Computed values

At the DFT (r2SCAN) level, VPd5 in Cmmm, #65 (-2.4% biaxial strain parallel to (100)) shows a calculated electronic band gap of 0.0 eV.
At the DFT (r2SCAN) level, CuMo7 in P4/mmm, #123 shows a D(E) averaged from about 0.2 eV below to about 0.2 eV above EF of 0.827 states/eV per atom.
According to DFT (r2SCAN), Ba4Au2O in P21/m has an atomic volume of 37 Å^3/atom.
At the DFT (LDA) level, RhPd3Cu4 in I4/mmm, #139 shows a D(E) averaged from about 0.2 eV below to about 0.2 eV above EF of 1.519 states/eV per atom.
At the DFT-PBEsol level, VFeGaC in P-3m1, #164 shows a D(E) averaged from about 0.2 eV below to about 0.2 eV above EF of 0.589 states/eV per atom, a spin polarization near the Fermi level of -54.92 %, a largest single-site spin moment (m_max) of 1.313 μ_B, an E_MCA (positive: easy axis, negative: easy plane) of -0.005 meV per atom, a Ku of -0.067 MJ/m³ and a mL (most magnetic element) of 0.014 μ_B.
According to HISS, Hf5Mn4Fe in P4/mmm, #123 (remark: doubtful: it relaxed to a cell whose proportions differ from the given one's by over 8%) has a calculated electronic band gap of 0.0 eV.
According to AM05, MnCo3Al2 in P-3m1, #164 (uniaxial [0001] strain of +3%) has a calculated electronic band gap of 0.0 eV.
At the DFT (r2SCAN) level, Cu6In2SnSb in P-6m2 shows an E_form of 0.1 eV per atom.